First-principles data

MgCu4Bi (space group F-43m)
functional: r²SCAN+rVV10
near-Fermi-level density of states (DOS, window half-width ≈ 0.4 eV): 0.291 states/eV per atom

InPtRh<sub>2</sub> (space group P4/mmm), neutral Rh-on-In antisite defect, 32-atom host supercell
functional: r²SCAN+SOC
near-Fermi-level density of states (DOS, window half-width ≈ 0.4 eV): 0.903 states/eV per atom

SnLa<sub>3</sub>O<sub>3</sub> (space group C2/m), Bi replacing Sn, 1 of 4 replaced
functional: DFT-HSE06
remark: doubtful: the average over energy may be far from the value at the Fermi level itself, and can even change the other way
near-Fermi-level density of states (DOS, window half-width ≈ 0.4 eV): 0.150 states/eV per atom

NbZrCAs (space group P-3m1), neutral As vacancy, 32-atom host supercell
functional: HISS
near-Fermi-level density of states (DOS, window half-width ≈ 0.4 eV): 0.239 states/eV per atom

Ni<sub>2</sub>Zr<sub>2</sub>Si<sub>3</sub> (space group P2<sub>1</sub>/m)
functional: DFT-HSE06
near-Fermi-level density of states (DOS, window half-width ≈ 0.4 eV): 0.302 states/eV per atom

Co<sub>2</sub>RhNb (space group P4/mmm)
functional: r²SCAN+rVV10
remark: doubtful: the cells may differ in a second way, such as a distortion that only some of them made, so their differences needn't come from the stated change
near-Fermi-level density of states (DOS, window half-width ≈ 0.4 eV): 0.767 states/eV per atom

InSr<sub>2</sub> (space group I4/mmm), neutral Sr vacancy, 27-atom host supercell
functional: AM05
near-Fermi-level density of states (DOS, window half-width ≈ 0.4 eV): 0.744 states/eV per atom

Sn<sub>5</sub>InY<sub>8</sub> (space group I-4)
functional: mBEEF
near-Fermi-level density of states (DOS, window half-width ≈ 0.4 eV): 0.500 states/eV per atom

vanadium(IV) telluride (space group P-6m2), Sb replacing Te (site 1 of 4), 4.17% Sb doping
functional: r²SCAN+D3(BJ)
near-Fermi-level density of states (DOS, window half-width ≈ 0.4 eV): 0.419 states/eV per atom
DOS spin polarization near E<sub>F</sub>: 60.32 %
cell spin magnetic moment: 13.05 Bohr magnetons
maximum site-projected spin moment: 1.450 Bohr magnetons

permingeatite (Cu<sub>3</sub>SbSe<sub>4</sub>), Bi replacing Sb, 1 of 4 replaced
functional: DFT (LDA)
near-Fermi-level density of states (DOS, window half-width ≈ 0.4 eV): 0.426 states/eV per atom

Ni2InBi3 (space group P42/mcm)
functional: DFT-HSE06
near-Fermi-level density of states (DOS, window half-width ≈ 0.4 eV): 0.398 states/eV per atom

Ga<sub>3</sub>BaSi (space group I4mm), neutral Si-on-Ga antisite defect (4-fold site), 45-atom host supercell
functional: DFT-r2SCAN
near-Fermi-level density of states (DOS, window half-width ≈ 0.4 eV): 0.253 states/eV per atom